Computed values

Formula	Symmetry	Case	Functional	Remark	Result
α-quartz silica	-	complex formed by Sn incorporated on the Si sublattice and As incorporated on the Si sublattice, charge +1, atom: Sn with 4 O at 1.89 to 2.00 Å, part of the defect	r2SCAN ΔSCF	such values missed their lab check, which had only other elements	core-level Sn 3d binding-energy shift (relative to Sn on Si's site at charge 0) 1.15 eV; initial-state part of the Sn 3d shift (relative to Sn on Si's site at charge 0) 1.22 eV; final-state (screening) part of the Sn 3d shift (relative to Sn on Si's site at charge 0) -0.07 eV
IGZO	P2/m	complex formed by a Ga-site vacancy and Sn incorporated on the Ga sublattice, Ga and Zn ordered in rows, charge -2, atom: Sn with 5 O at 1.95 to 2.07 Å, part of the defect	r2SCAN ΔSCF	such values missed their lab check, which had only other elements	core-level Sn 3d binding-energy shift (relative to Sn on Ga's site at charge +1) -1.42 eV; initial-state part of the Sn 3d shift (relative to Sn on Ga's site at charge +1) -1.43 eV; final-state (screening) part of the Sn 3d shift (relative to Sn on Ga's site at charge +1) 0.01 eV
monoclinic hafnia	P2$_{1}$/c	complex formed by an O self-interstitial and Sn incorporated on the Hf sublattice, charge +2, atom: Sn with 7 O at 2.04 to 2.44 Å, part of the defect	r2SCAN ΔSCF	such values missed their lab check, which had only other elements	core-level Sn 3d binding-energy shift (relative to Sn on Hf's site at charge 0) 0.68 eV; initial-state part of the Sn 3d shift (relative to Sn on Hf's site at charge 0) 0.70 eV; final-state (screening) part of the Sn 3d shift (relative to Sn on Hf's site at charge 0) -0.02 eV
romarchite (tin monoxide)	-	complex formed by an O-site vacancy and an O-site vacancy, charge 0, atom: Sn with 2 O at 2.30 to 2.33 Å, 2.1 Å from the defect	PBEsol ΔSCF on r2SCAN geometries	such values missed their lab check, which had only other elements; less sure, as charge may have moved towards the hole	core-level Sn 3d binding-energy shift (relative to the perfect crystal) -0.76 eV
tetragonal rutile tin dioxide	-	In incorporated on the Sn sublattice, charge -1, atom: Sn with 6 O at 2.03 to 2.08 Å, 3.2 Å from the defect	r2SCAN ΔSCF	such values missed their lab check, which had only other elements	core-level Sn 3d binding-energy shift (relative to the perfect crystal) -0.51 eV; initial-state part of the Sn 3d shift (relative to the perfect crystal) -0.52 eV; final-state (screening) part of the Sn 3d shift (relative to the perfect crystal) 0.01 eV
diamond cubic Si	Fd-3m	N on Si's site next to Sn on Si's site, charge -1, atom: Sn with 3 Si at 2.55 to 2.56 Å and 1 N at 2.98 Å, part of the defect	HSE06 ΔSCF on r2SCAN geometries	such values missed their lab check, which had only other elements; one k-point can split like atoms by about 0.3 eV	core-level Sn 3d binding-energy shift (relative to Sn on Si's site at charge 0) -1.04 eV
bixbyite indium(III) oxide	-	complex formed by Sn incorporated on the In sublattice and N incorporated on the O sublattice, charge 0, on the In site with 6 O at 2.18 Å, atom: Sn with 1 N at 2.07 Å and 5 O at 2.12 to 2.13 Å, part of the defect	r2SCAN ΔSCF	such values missed their lab check, which had only other elements	core-level Sn 3d binding-energy shift (relative to Sn on In's site at charge +1) -0.73 eV; initial-state part of the Sn 3d shift (relative to Sn on In's site at charge +1) -0.61 eV; final-state (screening) part of the Sn 3d shift (relative to Sn on In's site at charge +1) -0.12 eV
β-gallium(III) oxide	C2/m	complex formed by an O-site vacancy and Sn incorporated on the Ga sublattice, charge +1, on the O site with 3 Ga at 1.84 to 1.94 Å and the Ga site with 4 O at 1.84 to 1.87 Å, atom: Sn with 3 O at 2.05 to 2.08 Å, part of the defect	r2SCAN ΔSCF	such values missed their lab check, which had only other elements	core-level Sn 3d binding-energy shift (relative to Sn on Ga's site at charge +1) -0.67 eV; initial-state part of the Sn 3d shift (relative to Sn on Ga's site at charge +1) -0.29 eV; final-state (screening) part of the Sn 3d shift (relative to Sn on Ga's site at charge +1) -0.38 eV